Computed values

formula; space group; theory; G_H [GPa]; E_Hill [GPa]; single-crystal elastic constant C11 [GPa]; single-crystal elastic constant C12 [GPa]; single-crystal elastic constant C13 [GPa]; single-crystal elastic constant C33 [GPa]
Ta3NbMo2; P4/mmm; PET-OMat-S (machine-learned potential); 47.25; 131.6; 303.8; 162.3; 155.6; 291.5